DFT results

Q: What does PBE give for a substitutional Ga impurity at the Si site (Ga_Si) in CaMnSi [P4/nmm] (1/8 substitution)?
A: The unit-cell edge length a is 3.959 angstrom, the lattice constant c is 7.715 angstrom, the average bond length at the dopant site (4 nearest neighbors) is 2.507 angstrom and the relative change in volume per atom is 0.915 %.

Task: estimate the PBE result for Sn3Si(11-20) [P3m1] (H-capped slab of thickness 8.8 Å).
Answer: electron affinity (EA) 3.7 eV

Task: estimate the HSEsol result for a two-dimensional crystal of PbSiCS [R3m] (2-layer-thick film) (remark: doubtful).
Answer: electron affinity (EA) 3.7 eV

Q: What does B3LYP give for Li2TaNbO6 [C2]?
A: The calculated electronic band gap is 5.7 eV.

Q: What does PBE give for InGaAlP3 [Cm]?
A: The E_form is -0.4 eV atom⁻¹.

Q: What does PBE give for the (10-10) surface of alpha-NaS [P-62m] (17.7 Å film)?
A: The calculated electronic band gap is 0.4 eV.

Task: estimate the PBEsol result for TiWAlSn3 [Cc].
Answer: electronic DOS in a window of about ±0.4 eV centered on the Fermi energy 0.575 states/eV per atom

Q: What does r2SCAN give for a (111) film of Ru (about 11 Å thick, with Au for the outermost Ru)?
A: The calculated electronic band gap is 0.0 eV.

Task: estimate the PBE+D3(BJ) result for a substitutional Bi impurity at the Hf site (Bi_Hf) (site 4 of 5) in HfSSe [P3m1] (1/15 substitution).
Answer: ΔE_sub 4.1 eV

Task: estimate the PBE result for a two-dimensional crystal of W2Mo2Se6TeS.
Answer: E_mix (reference: WMoSe3Te and WMoSe3S sheets of the same type) -2.519 meV atom⁻¹

Q: What does LDA give for KCoMnAs2(100) [I-4m2] (7.6 Å thin film)?
A: The work function Φ is 4.0 eV.

Q: What does LDA+SOC give for a (010)-oriented film of titanium monosilicide (roughly 8 angstroms thick)?
A: The work function Φ is 3.8 eV.

Task: estimate the PBE result for a substitutional Au impurity at the Zn site (Au_Zn) in SrZn2Sb2 [P-3m1] (1/12 substitution).
Answer: ΔE_sub 0.1 eV

Q: What does PBE give for Ti2HfCN2 [P3m1]?
A: The E_form is -1.5 eV atom⁻¹.

Q: What does r2SCAN+D3(BJ) give for W3MoS7Se [P3m1]?
A: The unit-cell edge length a is 3.184 angstrom and the lattice constant c is 24.94 angstrom.

Task: estimate the r2SCAN result for Se substituting for As (site 3 of 3) in Al2AsSb [P1] (1 in 6) (remark: doubtful).
Answer: net spin magnetic moment per cell 0.111 μB and highest spin moment of any atom 0.012 μB

Q: What does PBEsol give for InGa3P2As2(010) [Cm] (8.0 Å thin film)?
A: The avg. NN distance rNN is 2.386 angstrom, the slab thickness d between the centres of the outermost atoms is 6.599 angstrom and the smallest interatomic separation is 2.323 angstrom.

Task: estimate the PBE+D3(BJ) result for a two-dimensional crystal of WMoSe4 [Pmmn] (4-layer-thick film).
Answer: hole effective mass (harmonic mean over directions) 0.848 m₀

Task: estimate the PBEsol result for Mn2CoPd(110) [P4/mmm] (4.1 Å thin film).
Answer: calculated electronic band gap 0.0 eV

Q: What does HSE06@PBE give for a substitutional N impurity at the O site (N_O) (site 2 of 3) in HfSi3O8 [C2/m] (doped with 12.5% nitrogen)?
A: The calculated widest gap in the density of states around EF is 2.394 eV, the calculated highest occupied to lowest unoccupied eigenvalue gap is 2.310 eV, the net spin magnetic moment per cell is 1 μB and the highest spin moment of any atom is 0.275 μB.

Q: What does PBEsol give for a neutral vacancy on the S sublattice (V_S) (site 2 of 4) in Mg5ZnS6 [Cmmm] (24-atom supercell)?
A: The avg. 1NN radial relaxation around the defect (+ outward, − inward) is -0.068 angstrom and the largest displacement magnitude among host-lattice atoms is 1.097 angstrom.

Task: estimate the r2SCAN result for TlGaSeTe [Fmmm].
Answer: calculated electronic band gap 0.6 eV

Task: estimate the PBE0@PBE result for the (010) surface of SnGe2N4 [P21/m] (6.4 Å film).
Answer: electron affinity (EA) 4.9 eV

Task: estimate the LDA result for a sheet of CdZnP2S6 [C2] (2 layers).
Answer: ionization potential 6.3 eV